{"compound": "V2MnO7", "space_group": "R-3m", "method": "r2SCAN+U", "max. atomic moment [μB]": 2.47, "magnetisation μ0M [T]": 0.00, "E(lowest non-FM order) − E(FM) [meV per magnetic atom]": -10.5}